crystal; symmetry; case; functional; α at λ = 459 nm [per μm]; photovoltaic efficiency limit for an absorber thickness of 500 nm [%]; high-frequency dielectric constant ε∞ in the independent-particle approximation
NbOClF; C2; gap: HSE06, wavelength: 459, thickness: 500; r2SCAN+rVV10 with independent particles and HSE06's gap; 0.35; 11.3; 4.60